DFT results

r2SCAN meta-GGA run on Tl in Ta at 750 K finished: ΔG_seg (bulk → GB) = -0.481 eV, most negative segregation energy = -0.239 eV, ΔV per solute atom = 3.624 Å³
r2SCAN meta-GGA run on Si₀.₆Zn₀.₄O₁.₆/4H-SiC heterojunction (remark: a learned potential made the glass) finished: gate dielectric density = 3.033 g/cm³, high-frequency dielectric constant of the insulator = 2.444
r2SCAN+rVV10 run on GaSe monolayer/Cd(101̄0) finished: vacuum level (VL) shift due to the added sheet = -0.094 eV
HSE06 + spin-orbit coupling run on Si₀.₆₂₅Ge₀.₃₇₅/Ge heterostructure on a (001) Si substrate finished: conduction-band offset (second layer minus the first layer) = 0.269 eV, valence-band offset (first layer minus the second layer) = -0.670 eV, computed band gap of the first layer = 0.856 eV, computed band gap of the second layer = 0.455 eV
r2SCAN with HSE06 band edges run on Ru₂Si deposited on Ga₂AsP(110) (remark: this method failed a lab check: a barrier's change between two contacts on one III–V crystal; this method failed a lab check: a barrier's change between two nitrides or other such compounds on Si or Ge) finished: Ec − EF at the interface = 0.96 eV, EF − Ev at the interface = 0.85 eV
HSE06 + spin-orbit coupling run on In₀.₆₈₇₅Ga₀.₃₁₂₅As₀.₈₁₂₅Sb₀.₁₈₇₅/InAs heterostructure on a (110) GaSb substrate finished: conduction-band offset (second layer minus the first layer) = -0.038 eV, valence-band offset (first layer minus the second layer) = 0.191 eV, computed band gap of the first layer = 0.101 eV, computed band gap of the second layer = 0.253 eV
r2SCAN with HSE06 band edges run on Ta3B4 on InGaAs2(110) (remark: this method failed its lab check) finished: Ec − EF at the interface = -0.23 eV, EF − Ev at the interface = 0.75 eV
HSE06 + spin-orbit coupling run on Si₀.₇₈₁₂₅Ge₀.₂₁₈₇₅/Si heterostructure on a (110) Si substrate finished: conduction-band offset (second layer minus the first layer) = -0.056 eV, valence-band offset (first layer minus the second layer) = 0.240 eV, computed band gap of the first layer = 0.938 eV, computed band gap of the second layer = 1.123 eV
r2SCAN meta-GGA run on HfO₂ with a crystalline W₃Hf metal gate, with 7 interfacial O atoms per nm² (remark: a learned potential made the glass; this method failed its lab check) finished: EWF = 3.939 eV
r2SCAN with HSE06 band edges run on epitaxial SrZrO₃/Ge(001) heterojunction, with 0 added O atoms (remark: this method failed its lab check) finished: valence band offset (barrier for holes) = 3.22 eV, internal photoemission barrier = 2.17 eV
r2SCAN+rVV10 run on P-4m2 InGaSb2(100) [zincblende (110)] on P-4m2 Si3Ge(112) [diamond structure (110)] finished: separation work = 1.48 J/m^2, minimum distance across the interface d_min = 2.39 Å, interface dipole = -0.50 eV
r2SCAN with HSE06 band edges run on HfAl3 on c-BN(001) (remark: this method failed its lab check) finished: Ec − EF at the interface = 2.75 eV, EF − Ev at the interface = 3.03 eV
r2SCAN meta-GGA run on HfMo₂ deposited on Si(001) finished: interfacial energy = 0.30 J/m^2
r2SCAN+rVV10 with HSE06 band edges run on TiAl(110) (P4/mmm)/SrTiO₃(100) (Pm3̄m) Schottky contact (remark: this method failed a lab check: a barrier's change between two metals on one substrate) finished: Ec − EF at the interface = 0.21 eV, EF − Ev at the interface = 3.13 eV
r2SCAN meta-GGA run on CuAl₂ deposited on Si(111) finished: interfacial energy = 0.91 J/m^2
r2SCAN+rVV10 with HSE06 band edges run on BeTe(110) (F4̄3m) on a RbDyO₂(101̄1) (R3̄m) substrate (remark: 4f levels left out) finished: valence-band offset (film minus the substrate) = 1.76 eV, conduction-band offset (film minus the substrate) = -0.89 eV